r²SCAN run on non-crystalline In–Ga–Zn oxide with [In]:[Ga]:[Zn] = 3:1:1, O atom (bonded to 2 In and 2 Zn; 3.29 Å from the defect) at interstitial H (charge +1; as a hydroxyl; nearest metals Zn at 2.4 Å, Zn at 2.4 Å, In at 2.6 Å, Zn at 2.8 Å and Zn at 2.9 Å) (remark: not checked against measurements; a learned potential made the glass; without the cell's charged background, about 0.2 eV higher per unit of positive charge; with the core hole its sign may differ) finished: initial-state O 1s binding-energy shift (relative to its element's mean in the defect-free film) = 0.15 eV, initial-state O 1s binding-energy shift (relative to the same atom without the defect) = 0.12 eV
r2SCAN molecular dynamics run on clean Si(100)-p(2×2) buckled-dimer surface after addition of 3.4 F atoms per nm², recoil ejection of F from the surface, kick along the outward normal to the F atom, which has 1 F-Si bond to the surface and is outermost, 1.18 nm² cell at 0 K (remark: this method missed its lab check on differences between elements' cohesive energies; from the kinematics of one elastic head-on hit from behind, so not a sputtering threshold) finished: minimum He ion energy to give the threshold recoil = 11.7 eV, minimum Ne ion energy to give the threshold recoil = 6.74 eV, minimum Ar ion energy to give the threshold recoil = 7.71 eV, minimum Kr ion energy to give the threshold recoil = 11.2 eV, minimum Xe ion energy to give the threshold recoil = 15.3 eV, minimum electron energy to give the threshold recoil = 55.3 keV